Computed values

| formula | system | theory | remark | smallest pseudocubic lattice constant [angstrom] | intermediate pseudocubic lattice parameter [angstrom] | longest edge of the pseudocubic cell [angstrom] |
|---|---|---|---|---|---|---|
| Ce-substituted Pca2₁ ZrO2, 6.25% of cation sites | in-plane lattice fixed to the polar phase's (001) plane at -1% biaxial strain, most stable orientation of this phase, one Zr30Ce2O64 special quasirandom structure | r2SCAN+rVV10 | not checked against measurements | 5.037 | 5.145 | 5.236 |
| non-polar orthorhombic (Pbcn) HfO2 with Y on 12.5% of the cation sites and Ta on 12.5% of the cation sites | stress-free, one quasi-random Hf24Y4Ta4O64 cell | r2SCAN+rVV10 | not checked against measurements | 4.934 | 5.218 | 5.711 |
| monoclinic (P21/c) ZrO2 | clamped to the polar phase's (111) plane at +2% biaxial strain, in its own lowest orientation | r2SCAN+rVV10 | not checked against measurements | 4.973 | 5.131 | 5.342 |
| tetragonal (P42/nmc) Hf0.5Zr0.5O2 with Sr on 3.12% of the cation sites and compensating vacancies on 1.56% of the O sites | clamped to the polar phase's (111) plane at +1% biaxial strain, in its own lowest orientation, one quasi-random Zr16Hf15SrO63 cell | LDA | not checked against measurements; the tetragonal cell is distorted, and is tetragonal only on average | 5.048 | 5.048 | 5.135 |
| antipolar o-Hf0.5Zr0.5O2 (Pbca) with 6.25% Y cation substitution compensated by 1.56% vacancies on the O sublattice | in-plane lattice fixed to the polar phase's (001) plane at +1% biaxial strain, most stable orientation of this phase, one Hf15Zr15Y2O63 special quasirandom structure | r2SCAN | not checked against measurements | 5.010 | 5.117 | 5.331 |
| ZrO2:Al,F (antipolar Pbca, Al = 3.12% of cations, F = 1.56% of anions) | fully relaxed Zr31AlO63F supercell, one special quasi-random structure | PBEsol | not checked against measurements | 5.015 | 5.066 | 5.239 |
| monoclinic P21/c phase of Hf0.5Zr0.5O2 with 6.25 cat.% Al, a compensating O-vacancy site fraction of 1.56% and an uncompensated one of 3.12% | fully relaxed Hf15Zr15Al2O61 supercell, one special quasi-random structure | LDA | not checked against measurements | 5.045 | 5.122 | 5.196 |
| Ba-doped tetragonal (P42/nmc) ZrO2 with Ba on 3.12% of cation sites and compensating vacancies on 1.56% of O sites | fully relaxed Zr31BaO63 supercell, one special quasi-random structure | r2SCAN | not checked against measurements | 5.119 | 5.120 | 5.244 |
| tetragonal (P42/nmc) HfO2 with Gd on 6.25% of the cation sites, Si on 3.12% of the cation sites and compensating vacancies on 1.56% of the O sites | stress-free, one quasi-random Hf29Gd2SiO63 cell | r2SCAN | not checked against measurements; the tetragonal cell is distorted, and is tetragonal only on average | 5.078 | 5.126 | 5.203 |
| Hf0.5Zr0.5O2 + 12.5 at.% Sc + 12.5 at.% Nb (cation basis), orthorhombic Pbca, antipolar | fully relaxed Hf12Zr12Sc4Nb4O64 supercell, one special quasi-random structure | r2SCAN | not checked against measurements | 4.996 | 5.060 | 5.224 |
| monoclinic (P21/c) HfO2 with Al on 6.25% and Ti on 3.12% of cation sites and compensating vacancies on 1.56% of O sites | fully relaxed Hf29Al2TiO63 supercell, one special quasi-random structure | r2SCAN | not checked against measurements | 5.102 | 5.129 | 5.303 |
| HfO2:V,N (antipolar Pbca, V = 12.5% of cations, N = 6.25% of anions) | fully relaxed Hf28V4O60N4 supercell, one special quasi-random structure | r2SCAN | not checked against measurements | 4.967 | 5.042 | 5.193 |
| vacancy-compensated antipolar Pbca-HfO2 (12.5 cation% Gd, 6.25 cation% Ge, 3.12% of O sites vacant) | fully relaxed Hf26Gd4Ge2O62 supercell, one special quasi-random structure | PBEsol | not checked against measurements; a more distorted form of the stress-free antipolar phase is lower | 5.037 | 5.099 | 5.232 |
| antipolar o-ZrO2 (Pbca) with 3.12% Sr cation substitution compensated by 1.56% vacancies on the O sublattice | in-plane lattice fixed to the polar phase's (111) plane at -2% biaxial strain, most stable orientation of this phase, one Zr31SrO63 special quasirandom structure | r2SCAN+rVV10 | not checked against measurements | 5.012 | 5.077 | 5.234 |
| HfO2 (polar orthorhombic Pca2₁) doped with Mg on 3.12% of the cation sublattice and charge-balanced by vacancies on 1.56% of O sites | in-plane lattice fixed to the polar phase's (001) plane at -2% biaxial strain, most stable orientation of this phase, one Hf31MgO63 special quasirandom structure | PBEsol | not checked against measurements | 4.915 | 5.116 | 5.243 |
| tetragonal (P42/nmc) ZrO2 with N on 1.56% of the anion sites and F on 1.56% of the anion sites | σ = 0, Zr32O62NF supercell | r2SCAN+rVV10 | not checked against measurements | 5.087 | 5.087 | 5.203 |